Q: What does WC give for zincblende GaSb in #216?
A: The calculated gap between filled and empty levels is 0.000 eV.

Q: What does GW (G0W0@r²SCAN) give for a N dopant on an O site (N_O) in BeO in #223 (1/24 substitution)?
A: The calculated gap between filled and empty levels is 3.887 eV.

Q: What does vdW-DF3-opt1 give for an I dopant on a S site (I_S) in stannite Ag2ZnSnS4 (1/16 substitution)?
A: The calculated gap between filled and empty levels is 0.000 eV.

Task: estimate the PBEsol result for a neutral Ga-on-In antisite defect (Ga_In) (site 3 of 3) in InGaSeTe in #156 (simulation box of 36 atoms).
Answer: calculated gap between filled and empty levels 0.160 eV

Q: What does HSE06 give for Te6Se17IO6 in #1?
A: The calculated gap between filled and empty levels is 0.683 eV and the largest spin moment on one atom is 0.305 μB.

Task: estimate the CAM-B3LYP result for CaV2O5 in #11.
Answer: calculated gap between filled and empty levels 6.869 eV and largest spin moment on one atom 0.783 μB

Q: What does r2SCAN give for SnGe12Si in #160?
A: The calculated gap between filled and empty levels is 0.000 eV.

Task: estimate the HSE06 result for a neutral vacant Na site (Va_Na) in NaHgF3 in #161 (simulation box of 40 atoms).
Answer: calculated gap between filled and empty levels 0.000 eV

Q: What does B3LYP give for a Pd dopant on a Ca site (Pd_Ca) in fluorite CaF2 (1/8 substitution)?
A: The calculated gap between filled and empty levels is 3.869 eV, the net spin moment of the cell is 2 μB and the largest spin moment on one atom is 1.608 μB.

Task: estimate the LDA result for a neutral vacant Se site (Va_Se) (site 3 of 7) in Hf4SSe7 in #6 (simulation box of 24 atoms).
Answer: calculated gap between filled and empty levels 0.000 eV

Q: What does LDA give for Re substituting for Ag in chalcopyrite AgGaSe2 in I-42d (25% Re)?
A: The calculated gap between filled and empty levels is 0.000 eV.

Q: What does PBEsol give for Ir substituting for Sb (site 2 of 2) in hexagonal GeSb4Te7 in P-3m1 (1 in 12)?
A: The calculated gap between filled and empty levels is 0.141 eV.

Q: What does PBEsol give for a N dopant on an O site (N_O) in Cs2TeO2F4 in #12 (1/8 substitution)?
A: The calculated gap between filled and empty levels is 0.513 eV.

Task: estimate the LDA result for a Se dopant on an As site (Se_As) in B4PAsSb2 in #25 (1/8 substitution).
Answer: calculated gap between filled and empty levels 0.000 eV and calculated widest gap near the Fermi level 0.269 eV

Task: estimate the HSE06 result for a neutral Al vacancy (site 2 of 5) in InAl7N8 in Cm (32-atom cell).
Answer: calculated gap between filled and empty levels 1.440 eV, net spin moment of the cell 3 μB and largest spin moment on one atom 0.646 μB

Q: What does vdW-DF3-opt2 give for a Te dopant on a P site (Te_P) (site 2 of 5) in In6P5As in #6 (1/10 substitution)?
A: The calculated gap between filled and empty levels is 0.000 eV.